DFT results

[r²SCAN] Cs₂TiGeO₅ (space group No. 146): ΔH_f = -2.39 eV atom⁻¹
[r2SCAN+rVV10] BaSc₄Ru₂Sn (space group No. 63): ΔH_f = -0.62 eV atom⁻¹
[r²SCAN] MoRe₄C₃ (space group No. 187): ΔH_f = -0.10 eV atom⁻¹
[r²SCAN] Sc3Hf2Si3 (space group P63/mcm): ΔH_f = -0.76 eV atom⁻¹
[r²SCAN] Mg₄NbRh₄Ga (space group No. 65): ΔH_f = -0.56 eV atom⁻¹
[r²SCAN] CsLaZnTe₃ (space group No. 63): ΔH_f = -1.38 eV atom⁻¹
[LDA] Ta₇Si₅As₆S (space group No. 115): ΔH_f = -0.62 eV atom⁻¹
[r2SCAN+rVV10] antiperovskite Sr₃SbN: ΔH_f = -1.17 eV atom⁻¹